Computed values

Compound; Case; Method; Remark; Decadic logarithm of the forward rate constant in 1/s, corrected for zero-point energy, at 125 °C; Decadic logarithm of the forward rate constant in 1/s, corrected for zero-point energy, at 400 °C
Si3≡Si• dangling bond near the Si2N2O/Si(001) interface; 1.0 Å into the Si from interface 2, total charge 0, reaction: Si• + H2 → Si-H + H; r²SCAN+rVV10 + transition-state theory with a kT/h prefactor; "one path at one site in one model; the released atom ends up bonded, not free; an end point may not be fully relaxed; the same calculation in HSE06 missed its lab check"; 4.8; 8.3